short-circuited TiN(111)/wz-Al0.67Sc0.33N(0001)/TiN(111) heterostructure with each electrode terminated by its Ti plane, 8 cation planes thick, ordered alloy with zigzag chains of the rarer cation, rock-salt TiN strained to fit the film, single domain, with In in place of all the outermost cations at its top interface, at the bottom electrode
functional: LDA on r2SCAN+rVV10 geometries
remark: the same calculation in r2SCAN+rVV10 missed its lab check; the electrode is strained by up to 5.6%; an interface reacted; includes any change in the interface's bonding
electron barrier change ΔΦ_n upon polarization switching (away from the electrode minus toward it): -0.99 eV

unfunctionalized GaN(10-10), ordered monolayer of the phosphonic acid C11H26NO3P (R-PO(OH)2 → RPO3H* + H*, R = 11-aminoundecyl, H* on a surface anion), packing density 4.06 molecules/nm², 2 per supercell
functional: r2SCAN+rVV10 on rev-vdW-DF2 geometries
remark: not checked against measurements; protons moved, so the layer isn't quite the equation's product
ΔE_rxn per molecule (vs uncoated surface + gas, negative if favourable): -5.58 eV

Ruddlesden-Popper Sr5Ti4O13 with 2 Sn for Ti in 2 formula units, lowest arrangement found, stress-free, space group Aea2, the ideal Ruddlesden-Popper cell's axes a ≤ b, single domain at 0 K and fixed strain
functional: r2SCAN+rVV10 with PBEsol's Born charges and ε∞
remark: this method missed its lab check; functionals disagree on whether it's polar; its symmetry isn't settled
differential permittivity along b averaged over fields from −1 to +1 MV/cm: 133
induced polarisation along the b axis at 1 MV/cm: 11.73 μC cm⁻²
b-axis energy storage density (ESD) at 1 MV/cm: 4.05 J/cm³

w-aluminum nitride, Tc(Al) defect, charge -2, spin 2, about Cs symmetry, nucleus: Al with 4 N at 1.82 to 1.91 Å, 3.33 Å from the atom with the most spin, mean of 2 alike
functional: DD-PBE0 on HSE06 geometries
remark: the isotropic part lacks core polarization
²⁷Al isotropic hyperfine coupling constant: 3.71 MHz
b(²⁷Al) = (A_∥ − A_iso)/2: 0.43 MHz

excess hydrogen atom in a-Ru70Ta30, in one cell, at the highest saddle of the easiest endless path, with nearby atoms Ru 1.74, Ta 2.07, Ta 2.15, Ta 2.49 Å away
functional: r²SCAN
remark: a learned potential made the glass
Bader charge on H: -0.32 e
partial atomic volume Ω_H (rough estimate): 1.7 Å³
maximum atomic displacement in the host (occurring for Ru): 0.28 Å

6L WSe2 stack with AbA BcB CaC BcB CaC AbA stacking, stacking listed bottom to top, anions in uppercase
functional: rev-vdW-DF2
remark: not checked against measurements
difference in mean electrostatic potential at the atomic sites (layer 2 minus layer 1, counted from the bottom): -42.8 mV
difference in mean electrostatic potential at the atomic sites (layer 3 minus layer 2, counted from the bottom): -51.6 mV
difference in mean electrostatic potential at the atomic sites (layer 4 minus layer 3, counted from the bottom): 50.3 mV
difference in mean electrostatic potential at the atomic sites (layer 5 minus layer 4, counted from the bottom): -52.3 mV
difference in mean electrostatic potential at the atomic sites (layer 6 minus layer 5, counted from the bottom): -62.2 mV

amorphous In-Ga-Zn oxide (In:Ga:Zn = 2:1:3), Zn atom (bonded to 4 O at 1.93 to 2.08 Å), defect-free, quenched sample 7
functional: r²SCAN
remark: such values missed their lab check; a learned potential made the glass
⁶⁷Zn NMR quadrupolar coupling parameter C_Q: 25.0 MHz
asymmetry parameter of the nuclear quadrupole interaction: 0.43

clean Ta(110) surface, surface Ta atom (bonded to 10 Ta, and to 2 F and S of the adsorbate; 0.1 Å above the adsorbate-free surface's top heavy atom) beside reacted SF6 (split into FS (on Ta) and 5 × F (on Ta)), adsorbed at an areal density of 0.81/nm²
functional: RPBE ΔSCF on r2SCAN+rVV10 geometries
remark: its lab check passed, but had no case like this; other products may be lower
binding energy of the Ta 4f7/2 photoemission line (zero at the Fermi level, calibrated using one measured line): 22.69 eV
tantalum 4f7/2 core-electron binding energy shift (ΔCEBE) from the same level in the substrate: 1.12 eV

reaction Ir(EtCp)(chd)* + O* → Ir(cyclo[C(CHCH3)CHCHCHCH])(chd)* + OH* on Ir(211) precovered with 7.7 O per nm², 1.82 nm² cell, chd: 1,3-cyclohexadiene
functional: rev-vdW-DF2
breaking C-H bond distance at the TS: 1.48 Å
d_TS(H-O), forming bond: 1.19 Å
imaginary frequency of the transition state (magnitude, rigid slab): 1501 cm^-1
net atomic Bader charges summed over the adsorbate in the transition state: -0.17 e
zero-point energy correction to the forward activation energy: -0.12 eV

diamond-cubic germanium (space group Fd-3m, No. 227), I(Ge) defect, q = +1, n_def = 1 × 10²⁰ cm⁻³, no scattering by free carriers
functional: r2SCAN + T-matrix and Boltzmann transport
remark: this method missed its lab check on dopants that give free carriers; rough, as its electronic state depends on the k-points; sensitive to a small gap between the defect's levels
κ_L (300 K, defect mass perturbation only): 51.4 W/m-K
LTC at 300 K with the defect modelled solely by changes in interatomic force constants: 28.1 W/m-K

0.25 ML O(hcp)/Ru(0001)-(2×2), C atom (in C2H6N; bonded to 3 H and N; C-N 1.47 Å) of the adsorbed product of the step Ti(NMe2)4 → Ti(NMe2)3* + NMe2*, adsorbed at an areal density of 0.99/nm²
functional: PBEsol ΔSCF on r2SCAN+rVV10 geometries
remark: not checked against measurements; the product may have lower forms
core-level C 1s binding-energy shift (relative to C bonded to 3 H and N in gaseous Ti(NMe2)4, a mean over 8 such atoms, after adding the adsorbate-free surface's work function): -0.27 eV

monoclinic (P21/c) Hf0.5Zr0.5O2 with La on 6.25% and Gd on 6.25% of cation sites and compensating vacancies on 3.12% of O sites, stress-free, Hf14Zr14La2Gd2O62 SQS supercell, one configuration
functional: r2SCAN+rVV10
ECN of Gd: 6.4
mean bond distance of Gd to its bonded neighbours: 2.300 Å
ECN of O: 3.3
mean bond distance of O to its bonded neighbours: 2.143 Å

interstitial hydrogen in low-density amorphous InGaZnO4 (5.53 g/cm³), independent structural model 8 with 168 atoms
functional: HSE06 + transition-state theory with r2SCAN prefactors
remark: a learned potential made the glass; the activation energy is too high, to judge by measurements
log10 D_eff [cm²/s] (T = 100 °C, E_F = CBM, trapping at q = -1): -18.8
log10 D_eff [cm²/s] (T = 200 °C, E_F = CBM, trapping at q = -1): -15.0
log10 D_eff [cm²/s] (T = 300 °C, E_F = CBM, trapping at q = -1): -12.6
log10 D_eff [cm²/s] (T = 400 °C, E_F = CBM, trapping at q = -1): -10.9

gaseous GaCl(OH), name: chloro(hydroxo)gallium
functional: binary-encounter-Bethe (BEB) theory on G0W0 levels//ωB97X-D3(BJ)
remark: this method missed its lab check
peak electron-impact TICS: 8.43 Å²

monoclinic ZrO2 (space group P21/c), C on O's site next to La on Zr's site, in its lowest form at each charge
functional: HSE
remark: not checked against measurements
shift of the defect formation energy on -1.5% hydrostatic volume change, q = -1, Fermi level pinned at the valence band maximum: 316 meV
shift of the defect formation energy on +1.5% hydrostatic volume change, q = -1, Fermi level pinned at the valence band maximum: -330 meV
change in defect formation energy at +2% biaxial strain in the (001) plane for charge state -1, with the Fermi level at the VBM: -562 meV
ΔE_f (q = -1, E_F = E_VBM) at -1% strain under uniaxial stress along [100]: 64 meV
ΔE_f (q = -1, E_F = E_VBM) at +1% strain under uniaxial stress along [100]: -73 meV

Ga2O3 (amorphous), Ga atom (bonded to 5 O; 3.73 Å from the defect) at an O vacancy (charge +2; the missing O was bonded to 3 Ga; nearest metals Ga at 2.4 Å, Ga at 2.5 Å, Ga at 2.7 Å, Ga at 3.1 Å and Ga at 3.7 Å)
functional: LAK on r2SCAN geometries
remark: such values missed their lab check; a learned potential made the glass; includes a lasting rearrangement of the glass
⁷¹Ga quadrupole coupling C_Q (eQV_zz/h): -14.6 MHz